{"compound": "Zr2CuAsP", "space_group": "P3m1", "system": "2 + 2 superlattice", "method": "r²SCAN", "density [g/cm³]": 6.761, "mean distance to the nearest neighbour [Å]": 2.495, "lattice constant a [Å]": 3.845, "lattice constant c [Å]": 13.50, "mean distance from As to its 3 nearest neighbours [Å]": 2.484, "mean distance from P to its 3 nearest neighbours [Å]": 2.411}